Simulation summary

Formula; Case; Theory; Remark; Net s spin on the atom (in its PAW sphere) [electrons]; Net p spin on the atom (in its PAW sphere) [electrons]; Net d spin on the atom (in its PAW sphere) [electrons]
amorphous InGaZnO4 of low density (4.75 g/cm³); "In atom (neighbours O at 2.10, 2.12, 2.13, 2.14 and 2.30 Å; H at 2.18 Å; nearest metal Zn at 2.85 Å; 2.18 Å from the defect) at an O vacancy holding two H (charge +1; as H2; the missing O was bonded to 2 In, 1 Ga and 1 Zn; nearest metals Zn at 2.2 Å, Ga at 2.3 Å, In at 2.6 Å, In at 2.6 Å and Ga at 3.2 Å)"; LAK on r2SCAN geometries; "a learned potential made the glass; this form is never the stable one in HSE06"; 0.013; 0.014; 0.009